formula	case	method	remark	result
gaseous SnH2(iPr)	name: dihydrido(isopropyl)tin	ωB97M-V without VV10//ωB97X-D3(BJ)	not checked against measurements	electronic contribution to the mean static polarizability 12.8 Å3
Cu2O(100) with a bridging OH density of 5.6 nm⁻², as a model of the native oxide on Cu	reaction [C5H7O2]* + Ru(tmm)(CO)3 → [C5H7O2]Ru(tmm)(CO)2* + CO (Ru(tmm)(CO)3 = tricarbonyl(trimethylenemethane)ruthenium) at a full inhibitor layer of acetylacetone (enol) (bound by Hacac + OH* → C5H7O2* + H2O; 2.8 per nm²), less one molecule per cell,, 1.43 nm² supercell	rev-vdW-DF2//r2SCAN+rVV10	not checked against measurements; an unconfirmed saddle	transition-state energy relative to the separated reactants 1.76 eV; activation energy from the adsorbed state 2.28 eV